Simulation summary

Q: What does DFT (PBEsol) give for the band of the bend of OH bonded to Si (the 2nd highest in wavenumber of 3 such; one mode per cell) at the reacting site after the step O-H* + HfCp(NMe2)3 → O-Hf(C5H5)(NMe2)2* + HNMe2 on hydroxylated α-cristobalite SiO<sub>2</sub>(101) (single silanols, 4.9 OH/nm²) (simulation cell of 1.6 nm²) (remark: not checked against measurements; the product may have lower forms)?
A: The surface-normal component of the infrared intensity per cell is 46 km/mol.